DFT results

Formula, Symmetry, System, Method, Remark, Result
CdHgTe2, No. 156, Cd vacancy, HSE06, further charges may be stable, (2+/2−) transition level above the valence band 0.26 eV; (2+/2−) transition level below the conduction band 0.35 eV
GaBiTe, No. 8, "Sb dopant on a Te site, Wyckoff position 2a (0.25, 0, 0.68)", r2SCAN+rVV10 with HSE06 band edges, -, (0/−) acceptor level above the valence band 0.19 eV; (0/−) acceptor level below the conduction band 1.31 eV
Ga2Ag2TeS3, No. 5, "F dopant on a S site, Wyckoff position 4c at (0.25, 0.71, 0.7)", r2SCAN with HSE06 band edges, -, (+/−) transition level above the valence band 1.52 eV; (+/−) transition level below the conduction band 0.40 eV
GaCsSe3, No. 14, "Sb dopant on a Se site, 4e Wyckoff site, (x, y, z) = (0.05, 0.68, 0.86)", r2SCAN+rVV10 with HSE06 band edges, further charges may be stable, (+/−) transition level above the valence band 0.88 eV; (+/−) transition level below the conduction band 1.85 eV